First-principles data

hydroxylated (-111) surface of monoclinic HfO2 with 2.3 terminal OH/nm² and 2.3 bridging OH/nm², band of the bend of OH bonded to Hf and Ru (the higher in wavenumber of 2 such; one mode per cell) at the reacting site after the step O-H* + Ru(EtCp)(dmpd) → O-Ru(EtCp)* + Hdmpd (dmpd = 2,4-dimethylpentadienyl), 1.3 nm² cell / r2SCAN+rVV10 (remark: such values missed their lab check in r2SCAN+rVV10; the product may have lower forms) / harmonic wavenumber: 807 cm-1
α-cristobalite SiO2(101) with 4.9 single silanols per nm², band of the antisymmetric C-H stretch of CH3 bonded to N (the lower in wavenumber of 2 such; 2 modes per cell) at the reacting site before the step O-Hf(C5H5)(NMe2)(OH)* + H2O → O-Hf(C5H5)(OH)2* + HNMe2 (earlier: HfCp(NMe2)3 binds at O-H and loses NMe2 as HNMe2, then H2O replaces the grafted group's NMe2 with OH, releasing HNMe2), 1.6 nm² cell / DFT (PBEsol) (remark: such values missed their lab check in r2SCAN+rVV10) / harmonic wavenumber (intensity-weighted mean): 2918 cm-1
β-Si3N4(0001) with 6.0 NH2/nm² and 6.0 NH/nm², gain peak (mostly the scissor of NH2 bonded to Si) in the infrared difference spectrum (after less before, reacting groups only, field normal to the surface, 20 cm-1 line width) of the step N-HfCl3* + NH3 → N-HfCl2(NH2)* + HCl (earlier: HfCl4 binds at N-H and loses Cl as HCl), 1.5 nm² cell / r2SCAN+rVV10 (remark: such values missed their lab check in r2SCAN+rVV10; the product may have lower forms) / harmonic wavenumber: 1598 cm-1
adsorbate-free Ru(0001), band of the rock of CH3 bonded to O (2 modes per cell) at the reacting site before the step OMe* → O* + CH3* (earlier: OMe is adsorbed alone), 1.0 nm² cell / r2SCAN+rVV10 (remark: such values missed their lab check in r2SCAN+rVV10) / harmonic wavenumber (intensity-weighted mean): 1155 cm-1 / harmonic wavenumber with D in place of H: 900 cm-1
otherwise hydrogen-covered silicon (110) face, band of the Si-H stretch of SiH bonded to three Si (the higher in wavenumber of 2 such; one mode per cell) at the reacting site after the step H2O(g) → OH* + H* (at two bonded surface atoms (bare Si and bare Si)), 1.3 nm² cell / DFT (PBEsol) (remark: the product may have lower forms) / harmonic wavenumber: 2081 cm-1
indium monophosphide, N-Be pair (N_P–Be_In), charge +2, Cs symmetry, local vibrational mode: the 2nd highest of 9 found about its light atoms / r2SCAN meta-GGA / harmonic wavenumber: 762 cm-1 / harmonic wavenumber (64-site cell, one k-point): 766 cm-1 / harmonic wavenumber (¹⁵N in place of ¹⁴N at the defect's N): 755 cm-1
ordered Hf0.5Zr0.5O2 (Pc, #7), Ta-C pair (Ta_Hf–C_O), polar orthorhombic phase, Hf and Zr in alternate (001) planes, charge -3, at a 4-fold site of O, C1 symmetry, local vibrational mode: the only one / PBEsol at r2SCAN's lattice (remark: its lab check passed, but had no case like this) / harmonic wavenumber: 832 cm-1
a-InGaZnO4 surface at a coverage of 6.9 OH/nm², band of the bend of OH bonded to Ga (the higher in wavenumber of 2 such; one mode per cell) at the reacting site before the step O-H* + WF6 → O-WF5* + HF, 1.2 nm² cell / rev-vdW-DF2 (remark: such values missed their lab check in r2SCAN+rVV10; one small patch, and a learned potential made the glass) / harmonic wavenumber: 872 cm-1
(2×1)-O on Mo(110), 0.5 ML, threefold hollow adsorption, band of the wag of NH2 bonded to two Mo (one mode per cell) at the reacting site after the step NH3 → NH2* + H* (NH3 dissociates at a bond to H), 1.1 nm² cell / rev-vdW-DF2 (remark: such values missed their lab check in r2SCAN+rVV10; the product may have lower forms) / harmonic wavenumber: 763 cm-1
adsorbate-free Ir(111), band of the C-H stretch of CH bonded to two C and Ru (5 modes per cell) at the reacting site after the step RuCp2 → Ru(C5H5)* + C5H5*, 1.0 nm² cell / rev-vdW-DF2 (remark: such values missed their lab check in r2SCAN+rVV10; the product may have lower forms) / harmonic wavenumber (intensity-weighted mean): 3154 cm-1
bare wurtzite-type ZnO(10-10), band of the symmetric Mo-O stretch of O bonded to Mo and three Zn (mixed with the Zn-O stretch of O bonded to Mo and three Zn; one mode per cell) at the reacting site after the step MoO2Cl2 → MoO2Cl* + Cl*, 1.3 nm² cell / DFT (PBEsol) (remark: such values missed their lab check in r2SCAN+rVV10; the product may have lower forms) / harmonic wavenumber: 577 cm-1